First-principles data

ωB97M-V/SMD//B3LYP-D4 run on the first intermediate in the aqueous cleavage of the Ge-O bond of Ge(OGeH3)2(OH)-OGeH3 (a cluster model of GeO2) by acid hydrolysis with H3O⁺, 3 further explicit waters, etchant at 1 mol/L, associative path; at this point: adduct finished: Ge–O(leaving group) Wiberg bond index = 0.44, IAO net charge q(Ge) of the central atom = 1.72 e, IAO-derived partial atomic charge on the O being displaced = -0.77 e
ωB97M-V/SMD//B3LYP-D4 run on first transition state in the aqueous cleavage of the Ge-O bond of Ge(OH)3-OSiH3 (a cluster model of SiGe's oxide) by HF2⁻, no further explicit waters, etchant at 1 mol/L, associative path; at this point: Ge-F forms finished: Ge–O(leaving group) Wiberg bond index = 0.69, IAO net charge q(Ge) of the central atom = 1.76 e, IAO-derived partial atomic charge on the O being displaced = -0.99 e, Wiberg index of the developing Ge···F bond = 0.15
ωB97M-V/SMD//B3LYP-D4 run on Ge(OH)3-OGe(OH)3 cluster model of GeO2 at the second transition state of germanium–oxygen bond scission by HF2⁻ in aqueous medium, 4 further explicit waters, etchant at 1 mol/L, associative path; at this point: H transfer finished: Ge–O(leaving group) Wiberg bond index = 0.43, IAO net charge q(Ge) of the central atom = 1.76 e, IAO-derived partial atomic charge on the O being displaced = -0.84 e
ωB97M-V/SMD//B3LYP-D4 run on first intermediate in the aqueous cleavage of the Ge-O bond of GeF3-OSi(OH)3 (a cluster model of a silicate of Ge) by HF with H3O⁺, 3 further explicit waters, etchant at 1 mol/L, its parts already together, associative path; at this point: adduct finished: Ge–O(leaving group) Wiberg bond index = 0.70, IAO net charge q(Ge) of the central atom = 1.93 e, IAO-derived partial atomic charge on the O being displaced = -0.98 e